1. Mg2Rh [I4/mmm], (110) surface, 4.5 Å film: PBEsol+DMFT largest screened d-shell local moment in the paramagnetic phase 0.068 μ_B, largest unscreened (instantaneous) d-shell local moment 0.916 μ_B, mass enhancement m*/m 1.082
2. Pd₂Ge [P31m], Al(Ge) (site 2 of 2), 1 in 9: PBEsol N(E) within ~0.4 eV of EF 0.260 states/eV per atom
3. PdNiGe₂ [P2₁/m], Ga(Ge) (8-fold site), 6.25% Ga: HSE06 N(E) within ~0.4 eV of EF 0.239 states/eV per atom
4. chalcopyrite ZnGeN₂: GLLB-SC hole effective mass mh* harmonically averaged over directions 0.467 m0
5. Ge₃Si₃C₈ [R3m]: PBEsol elastic stiffness c13 60.53 GPa, elastic stiffness c33 533.8 GPa, elastic stiffness c44 148.0 GPa, Poisson's ratio (Voigt–Reuss–Hill average) 0.191, HV (empirical estimate) 24.86 GPa
6. A15 V₃Co, Pd(Co), 1 in 8: r²SCAN lattice constant a 4.637 Å, average bond length at the dopant site (12 nearest neighbors) 2.647 Å, ΔV_atom/V_atom 1.404 %
7. WRh₅ [P6̄2m], V(Rh)⁰ (next to 9 Rh and 3 W), 36-atom cell: PBEsol N(E) within ~0.4 eV of EF 1.003 states/eV per atom
8. Pt2Au2Cu3 [P-1], In substituting for Au, 1 in 8: BEEF-vdW (remark: doubtful: it includes the strain energy of another functional's geometry) substitution energy -0.49 eV
9. full-Heusler TiCo₂Ge (110), 4.1 Å film: PBEsol+DMFT largest screened d-shell local moment in the paramagnetic phase 0.142 μ_B, largest unscreened (instantaneous) d-shell local moment 1.592 μ_B, mass enhancement m*/m 1.298
10. Pt3SeS5, Cu substituting for Pt (next to 6 S) in a sheet, 1 in 9: PBEsol lattice constant a 3.551 Å, unit-cell edge length b 18.44 Å, thickness between the outermost atoms 2.643 Å, average bond length at the dopant site (6 nearest neighbors) 2.352 Å, per-atom area change ΔA/A0 -0.680 %
11. U2PdS4 [Fdd2]: PBEsol+SOC (remark: doubtful: the moment doesn't fit the electron count, so bands are partly filled on this k-mesh) highest spin moment of any atom 1.615 μ_B, largest magnitude of the atomic orbital moment μL 2.099 μ_B
12. W₂GeSi₃ [P2₁/m], As(Ge), 1 in 4: PBEsol substitution energy 0.51 eV
13. WGeAs (010) [C2/m], 9.8 Å film: LDA computed band gap Eg 0.00 eV
14. KSe [P-62m]: r²SCAN computed max. energy gap near EF 1.058 eV, computed gap between the highest occupied and lowest unoccupied levels 1.058 eV
15. Ba2LaRh [P4/nmm], (100) surface, 10.2 Å film: HSE06 work function φ 2.36 eV
16. CaYPt4Sn2 [P-6m2], (11-20) surface, 11.3 Å film: r²SCAN work function φ 3.96 eV